Computed values

Crystal  Symmetry  Functional  Remark  Result
Hf$_3$In  #194  DFT (r2SCAN)  -  elastic constant C33 220.8 GPa; elastic constant C44 57.74 GPa; Poisson's ratio (Hill average) 0.290; longitudinal speed of sound in a polycrystal 3.864 km/s; transverse speed of sound in a polycrystal 2.102 km/s; elastic Debye temperature 250.8 K
Pd$_4$Sb$_2$Y  #136  DFT (PBEsol)  -  elastic constant C33 214.0 GPa; elastic constant C44 46.23 GPa; Poisson's ratio (Hill average) 0.373; longitudinal speed of sound in a polycrystal 4.415 km/s; transverse speed of sound in a polycrystal 1.989 km/s; elastic Debye temperature 251.8 K
Mg$_5$Ta$_4$  #139  DFT (PBEsol)  -  elastic constant C33 141.6 GPa; elastic constant C44 79.95 GPa; highest zone-centre vibration of the computed cell 284.2 cm⁻¹; Poisson's ratio (Hill average) 0.243; longitudinal speed of sound in a polycrystal 4.320 km/s; transverse speed of sound in a polycrystal 2.517 km/s
Hf2Ta2AlC3  P63/mmc  hybrid DFT (HSE06)  -  elastic constant C33 400.1 GPa; elastic constant C44 175.4 GPa; Poisson's ratio (Hill average) 0.194
Na2AgAuTe2  P-6m2  DFT (PBEsol)  -  elastic constant C33 23.57 GPa; elastic constant C44 7.49 GPa; Poisson's ratio (Hill average) 0.334; longitudinal speed of sound in a polycrystal 2.799 km/s; transverse speed of sound in a polycrystal 1.398 km/s; elastic Debye temperature 157.9 K
BaPdZnSb2  P4/nmm  DFT (PBEsol)  -  elastic constant C33 88.86 GPa; elastic constant C44 36.91 GPa; Poisson's ratio (Hill average) 0.323; longitudinal speed of sound in a polycrystal 3.698 km/s; transverse speed of sound in a polycrystal 1.890 km/s; elastic Debye temperature 217.4 K
Nb$_5$Ru  #123  DFT (PBEsol)  -  elastic constant C33 327.3 GPa; elastic constant C44 50.44 GPa; Poisson's ratio (Hill average) 0.374; longitudinal speed of sound in a polycrystal 5.513 km/s; transverse speed of sound in a polycrystal 2.470 km/s; elastic Debye temperature 324.1 K
Ga$_2$S$_4$Sr  #97  hybrid DFT (HSE06)  -  elastic constant C33 118.3 GPa; elastic constant C44 21.20 GPa; Poisson's ratio (Hill average) 0.236; longitudinal speed of sound in a polycrystal 4.273 km/s; transverse speed of sound in a polycrystal 2.513 km/s; elastic Debye temperature 287.7 K
CaNiCu4  P-6m2  hybrid DFT (HSE06)  -  elastic constant C33 178.3 GPa; elastic constant C44 46.45 GPa; Poisson's ratio (Hill average) 0.298
GeMgPt$_4$Zn$_2$  #123  DFT (PBEsol)  -  elastic constant C33 240.7 GPa; elastic constant C44 67.88 GPa; Poisson's ratio (Hill average) 0.335
AlGa$_2$Y$_6$  #189  DFT (PBEsol)  -  elastic constant C33 74.72 GPa; elastic constant C44 36.43 GPa; Poisson's ratio (Hill average) 0.339; longitudinal speed of sound in a polycrystal 4.107 km/s; transverse speed of sound in a polycrystal 2.027 km/s; elastic Debye temperature 229.3 K
Co$_6$HfSi$_6$  #191  DFT (PBEsol)  -  elastic constant C33 522.6 GPa; elastic constant C44 125.7 GPa; Poisson's ratio (Hill average) 0.240; longitudinal speed of sound in a polycrystal 7.306 km/s; transverse speed of sound in a polycrystal 4.275 km/s; elastic Debye temperature 622.7 K
AgCu$_2$Pd$_3$  #164  DFT (PBEsol)  -  elastic constant C33 291.0 GPa; elastic constant C44 51.28 GPa; Poisson's ratio (Hill average) 0.338; longitudinal speed of sound in a polycrystal 4.866 km/s; transverse speed of sound in a polycrystal 2.406 km/s; elastic Debye temperature 334.4 K
LaCu2P2  P4/nmm  DFT (PBEsol)  -  elastic constant C33 180.9 GPa; elastic constant C44 72.39 GPa; Poisson's ratio (Hill average) 0.306; longitudinal speed of sound in a polycrystal 5.307 km/s; transverse speed of sound in a polycrystal 2.807 km/s; elastic Debye temperature 369.3 K
Al$_3$La$_4$O$_{10}$  #139  DFT (PBEsol)  -  elastic constant C33 309.2 GPa; elastic constant C44 113.1 GPa; Poisson's ratio (Hill average) 0.268
AlRu$_4$Ta$_3$  #166  DFT (PBEsol)  -  elastic constant C33 403.3 GPa; elastic constant C44 46.77 GPa; Poisson's ratio (Hill average) 0.400; longitudinal speed of sound in a polycrystal 5.015 km/s; transverse speed of sound in a polycrystal 2.046 km/s; elastic Debye temperature 280.2 K
ZrTa2WC4  I-4m2  DFT (PBEsol)  -  elastic constant C33 751.1 GPa; elastic constant C44 172.9 GPa; Poisson's ratio (Hill average) 0.228; longitudinal speed of sound in a polycrystal 6.941 km/s; transverse speed of sound in a polycrystal 4.121 km/s; elastic Debye temperature 609.1 K
HfIr$_4$Sb$_4$Zr$_3$  #111  DFT (r2SCAN)  -  elastic constant C33 243.4 GPa; elastic constant C44 63.60 GPa; energy of mixing from HfIrSb and ZrIrSb in the P-42m structure -15.05 meV/atom; Poisson's ratio (Hill average) 0.305; longitudinal speed of sound in a polycrystal 4.690 km/s; transverse speed of sound in a polycrystal 2.483 km/s
BaYZn2Ge2  P-3m1  DFT (PBEsol)  -  elastic constant C33 82.42 GPa; elastic constant C44 39.53 GPa; Poisson's ratio (Hill average) 0.229; longitudinal speed of sound in a polycrystal 4.401 km/s; transverse speed of sound in a polycrystal 2.609 km/s; elastic Debye temperature 303.1 K
AgAl$_2$Ni$_3$  #123  DFT (PBEsol)  -  elastic constant C33 193.7 GPa; elastic constant C44 112.3 GPa; Poisson's ratio (Hill average) 0.329; longitudinal speed of sound in a polycrystal 5.753 km/s; transverse speed of sound in a polycrystal 2.907 km/s; elastic Debye temperature 420.6 K
HgSTeZn  #115  DFT (PBEsol)  -  elastic constant C33 70.91 GPa; elastic constant C44 8.61 GPa; Poisson's ratio (Hill average) 0.394
RuRhAl2  P4/mmm  DFT (PBEsol)  doubtful: it relaxed to a cell whose proportions differ from the given one's by over 8%  elastic constant C33 375.1 GPa; elastic constant C44 122.7 GPa; Poisson's ratio (Hill average) 0.265; longitudinal speed of sound in a polycrystal 6.801 km/s; transverse speed of sound in a polycrystal 3.849 km/s; elastic Debye temperature 540.1 K
Ge$_2$MoV$_2$  #127  DFT (r2SCAN)  -  elastic constant C33 259.3 GPa; elastic constant C44 116.1 GPa; Poisson's ratio (Hill average) 0.288; longitudinal speed of sound in a polycrystal 6.338 km/s; transverse speed of sound in a polycrystal 3.460 km/s; elastic Debye temperature 472.7 K
Zr3IrNi2Zn3  P-62m  DFT (PBEsol)  -  elastic constant C33 158.0 GPa; elastic constant C44 71.89 GPa; Poisson's ratio (Hill average) 0.343; longitudinal speed of sound in a polycrystal 4.929 km/s; transverse speed of sound in a polycrystal 2.408 km/s; elastic Debye temperature 322.6 K